First-principles data

## orthorhombic ScCrO4H2 (space group No. 43)
HSE results
heat of formation: -2.3 eV per atom

## tetragonal Al3Co2Li5 (space group No. 123)
GGA-PBE results
heat of formation: -0.3 eV per atom

## KFe2Co2As4 (space group P2/m)
r²SCAN results
heat of formation: -0.2 eV per atom

## monoclinic PdSO4 (space group No. 15)
r²SCAN results
heat of formation: -1.1 eV per atom

## orthorhombic UScTe3 (space group No. 63)
GGA-PBE results
heat of formation: -0.9 eV per atom

## tetragonal AlOF (space group No. 109)
r2SCAN+D4 results
heat of formation: -3.4 eV per atom

## rhombohedral BeB2 (space group No. 160)
GGA-PBE results
heat of formation: 0.0 eV per atom
measured: BeB2 (phase not stated): formation enthalpy = -15.5 kcal/mol (298 K)

## Ti6GaSn (space group P-3m1)
GGA-PBE results
heat of formation: -0.3 eV per atom

## monoclinic Si3O4BrCl3 (space group No. 5)
r²SCAN results
heat of formation: -2.2 eV per atom

## Mg2AlTaN4 (space group P2/m)
HSE results
heat of formation: -1.2 eV per atom

## monoclinic Co2ZnNa2O5 (space group No. 11)
r²SCAN results
heat of formation: -1.6 eV per atom

## PdPtBr4 (space group P-1)
r²SCAN results
heat of formation: -0.4 eV per atom

## cubic Al2CuCo (space group No. 225)
r²SCAN results
heat of formation: -0.3 eV per atom

## tetragonal Pt3CrMg2 (space group No. 123)
r²SCAN results
heat of formation: -0.7 eV per atom

## cubic NaRb2AsF6 (space group No. 225)
r²SCAN results
heat of formation: -2.7 eV per atom

## CrF2 (space group Pca21)
r2SCAN+U+rVV10 results
heat of formation: -2.7 eV per atom
measured: CrF2 (P21/c): formation enthalpy = -778 kJ/mol, or -2.688 eV/atom (298 K)